| formula | space group | case | theory | remark | CBM effective mass [mₑ] |
|---|---|---|---|---|---|
| Ag3P (trisilver phosphide) | Pm-3m, No. 221 | - | optB88-vdW | - | 0.31 |
| Ba2Sr2Se3Te | Pmmm, No. 47 | biaxially strained by -2% in the (001) plane | DFT-PBEsol | - | 0.35 |
| GaAl2Sb3 | P3m1 | - | WC | - | 0.05 |
| MgSiAsP | C2, No. 5 | chemically ordered, C2 | DFT-r2SCAN | - | 0.35 |
| In2ZrI6 | R-3 | - | DFT (LDA) | - | 1.38 |
| C2N4O4S3 | C2/c, No. 15 | at p = 3 GPa | DFT (LDA) | - | 1.89 |
| C7H5Br2NO2 | P-1, No. 2 | uniaxially strained by +3% along [001], zero transverse strain | HSE06+D3(BJ) | doubtful | 5.36 |
| BaSrSnO4 | Cmcm, No. 63 | - | DFT-r2SCAN | - | 0.38 |
| Mg2Pd2TeSeO12 | C2, No. 5 | - | DFT-HSE06 | - | 1.81 |
| M'-LuTaO4 | P2/c | - | DFT-PBEsol | - | 1.85 |
| Cs2CoSeSF | Cm, No. 8 | -1% axial strain in the [11-20] direction | DFT-r2SCAN | doubtful | 0.92 |
| C2N2O | Pbca, No. 61 | - | r²SCAN+D3(BJ) | - | 0.84 |